Simulation summary

## cubic Cu [Fm-3m, cubic], interstitial O paired with Co substituting for Cu, 108-site supercell, pair separation 1.91 Å, 4 common host neighbors, O coordinated by 5 Cu
r2SCAN results
remark: a lower filling of the d orbitals may be missing
Co magnetic moment: 1.80 Bohr magnetons
O magnetic moment: 0.03 Bohr magnetons